* bare Si(100) p(2x2) slab with tilted dimers, one impact of a neutral 25 eV C atom, launched straight down at a 0 K slab, toward a spot 0.1 Å from the highest Si atom, on a line 0.10 Å from a top Si and 1.82 Å from another Si 1.4 Å below the top: r2SCAN molecular dynamics (remark: not checked against measurements; not converged with the k-mesh; one trajectory, not a mean) number of ruptured slab bonds left unhealed between the remaining atoms after relaxation 2, post-relaxation number of new bonds between the remaining slab atoms 8